Simulation summary

Ge₂SiN₄ (Cc, No. 9), -3% uniaxial strain along [010]
functional: r2SCAN+D3(BJ)-ATM
remark: doubtful
hole conductivity effective mass (directional harmonic mean): 1.326 m_0